Calculated properties

## hydroxylated monoclinic ZrO2(-111), with 4.5 bridging OH per nm², surface Zr atom (bonded to 6 O, and to Cl of the adsorbate; 1.5 Å below the adsorbate-free surface's top heavy atom; one of 2 alike) beside the adsorbed product of the step O-H* + HfCl4 → O-HfCl3* + HCl, coverage 0.75 per nm²
r²SCAN ΔSCF on r²SCAN+rVV10 geometries results
remark: its lab check passed, but had no case like this; the product may have lower forms; less sure for a transition metal in a compound
binding energy offset of the zirconium 3d5/2 photoemission peak from the substrate's own peak: -0.14 eV
Zr 3d5/2 core-level shift excluding final-state screening, relative to the same line of the substrate: -0.20 eV
ΔBE_final(Zr 3d5/2) vs. substrate peak: 0.06 eV